Simulation summary

Zr2CN (space group P4/mmm) (+3% uniaxial strain along [001]) was studied in MACE-MPA-0 (machine-learned potential), where its volume per atom equals 12.8 Å^3/atom.
A sheet of GaNbTe2Se2 was studied in PBEsol+SOC, where its average DOS within approximately ±0.2 eV of the Fermi level equals 0.503 states/eV per atom.
rhombohedral BiSbSe2Te (space group R3m) was studied in revPBE+D3, where its conduction-band effective mass equals 0.13 m_e.
orthorhombic ordered Ge0.25Si0.75O2 (space group Immm) (under biaxial strain of +1.5% in the (001) plane) was studied in LDA, where its theoretical VBM–CBM gap equals 3.49 eV.
Within GGA-PBEsol, Na2NbNO6 (space group R32) (at 7.5 GPa) is found to have a volume per atom of 11.8 Å^3/atom.
orthorhombic GaAlNAs (space group Pmm2) was studied in MACE-MPA-0 (machine-learned potential) (remark: doubtful: it relaxed to a cell whose proportions differ from the given one's by over 8%), where its volume per atom equals 16.2 Å^3/atom.
ZnGeN2 (space group R3m) (+2% uniaxial strain along [0001]) was studied in GGA-PBEsol, where its mean lateral strain ε_lat equals -0.382 %.
Within r²SCAN, tetragonal Al2AsN (space group P4/mmm) (under uniaxial strain of -3% in the [100] direction) (remark: without LO-TO splitting) is found to have a maximum zone-center phonon frequency (no LO-TO splitting) of 481 cm-1.
Within GGA-PBE, tetragonal MnFePt6 (space group P4/mmm) is found to have an average DOS within approximately ±0.2 eV of the Fermi level of 0.795 states/eV per atom, a spin polarization near EF of 1.89 % and a maximum site-projected spin moment of 3.627 μ_B.
Within EAM (force field), rhombohedral CoPdNi2 (space group R3m) is found to have a bulk elastic modulus of 161 GPa.
tetragonal ZnBi2O6 (space group P42/mnm) was studied in SevenNet-l3i5 (machine-learned potential), where its C44 equals 42.76 GPa and its Hill-averaged Poisson ratio equals 0.318.
Within PET-MAD-S 1.6 (machine-learned potential), monoclinic Na4B2O5 (space group C2/c) (ε_biax = +2% in the (100) plane, all other strains zero) is found to have an E_strained − E_unstrained of 3.367 meV per atom and a mean in-plane stress σ∥ (positive = tensile) of 2.308 GPa.
Within GGA-PBEsol, niccolite (nickel monoarsenide) (under biaxial strain of -2.4% in the (0001) plane) is found to have an average DOS within approximately ±0.2 eV of the Fermi level of 0.534 states/eV per atom.
rhombohedral GaScO3 (space group R3c) (in the GaAlO3 lattice) was studied in GGA-PBEsol, where its conduction-band effective mass equals 2.05 m_e.
GdCuSn (space group P63mc) (+1% uniaxial strain along [1-100]) was studied in MACE-MPA-0 (machine-learned potential), where its E_strained − E_unstrained equals 0.792 meV per atom and its uniaxial stress (tension positive) equals 1.130 GPa.
Within GGA-PBEsol, orthorhombic Co3Au3Sn2 (space group Amm2) (under uniaxial strain of -2% in the [100] direction) is found to have a magnetic moment per atom of 0.51 μ_B/atom.
Within PET-OMAD-S (machine-learned potential), monoclinic ordered SnGe1.5Si0.5N4 (space group Cm) (under uniaxial strain of -2.4% in the [001] direction) is found to have an E_strained − E_unstrained of 7.578 meV per atom and a uniaxial stress (tension positive) of -9.453 GPa.
Within GGA-PBEsol, an isolated sheet of NbS2 (niobium(IV) sulfide) (+3% in-plane uniaxial strain perpendicular to the shortest lattice vector, other dimensions fixed) is found to have an average DOS within approximately ±0.2 eV of the Fermi level of 0.873 states/eV per atom, an E_strained − E_unstrained of 9.234 meV per atom and a uniaxial stress as force per unit width (positive for tension) of 3.078 N/m.
IrPtGe2 (space group Pmn21) was studied in PBEsol+SOC, where its average DOS within approximately ±0.2 eV of the Fermi level equals 0.162 states/eV per atom.
orthorhombic ordered Sn0.25Ge0.5Si0.25O2 (space group Pmm2) was studied in HSE06@PBE, where its theoretical VBM–CBM gap equals 3.77 eV.
cubic ordered Cd0.75Zn0.25S (space group P-43m) (6 GPa) was studied in GW (G₀W₀@PBE), where its theoretical lowest direct band-gap energy E_dir equals 2.379 eV.
trigonal Pb5Ge7 (space group P3) was studied in LDA, where its average DOS within approximately ±0.4 eV of the Fermi level equals 0.298 states/eV per atom, its arithmetic mean of the Voigt and Reuss shear moduli equals 26.69 GPa, its VRH-averaged elastic modulus E equals 68.08 GPa, its C11 equals 86.02 GPa, its C12 equals 34.55 GPa and its C13 equals 27.39 GPa.
alpha-yttrium trialuminide (under biaxial strain of -1.2% in the (0001) plane) was studied in r²SCAN, where its lowest q = 0 optical phonon frequency ν_opt (minus sign if imaginary) equals 136.3 cm-1.
rhombohedral ordered Ge0.6Si0.4 (space group R3m) (under biaxial strain of -2.4% in the (0001) plane) was studied in GGA-PBE, where its ε⊥ (normal to the (0001) plane) equals 0.891 %.
Within GFN1-xTB (tight binding), NbW3S8 (space group Cm) (-3% uniaxial strain along [010], other dimensions held) is found to have an average DOS within approximately ±0.4 eV of the Fermi level of 0.524 states/eV per atom, an E_strained − E_unstrained of 8.810 meV per atom and a uniaxial stress (tension positive) of -6.021 GPa.
Within EAM (force field), Pd2Ag (space group Cmcm) (at 8 GPa) is found to have a volume per atom of 14.7 Å^3/atom.
Within GGA-PBE, rhombohedral Au3TaSe3S (space group R3m) is found to have a hole effective mass (harmonic mean over directions) of 0.461 m_e, an arithmetic mean of the Voigt and Reuss shear moduli of 16.31 GPa, a VRH-averaged elastic modulus E of 41.66 GPa, a C11 of 51.14 GPa and a C12 of 18.93 GPa.
Within GGA-PBE, Al4P3As (space group Cm) (+3.6% biaxial strain in the (001) plane) is found to have an E_strained − E_unstrained of 23.39 meV per atom and a mean in-plane stress σ∥ (positive = tensile) of 4.713 GPa.
An isolated sheet of WS2 (tungsten(IV) sulfide) was studied in GGA-PBE, where its ionization energy equals 5.63 eV.
Within r²SCAN, Na4CuPdF8 (space group P-1) (+0.8% biaxial strain in the (100) plane) is found to have a volume per atom of 12.6 Å^3/atom.
rhombohedral ordered Ge0.125Si0.875 (space group R3m) was studied in GGA-PBEsol, where its volume per atom equals 20.3 Å^3/atom.
Cs3YBr6 (space group Fm-3m) was studied in r²SCAN, where its theoretical VBM–CBM gap equals 4.77 eV.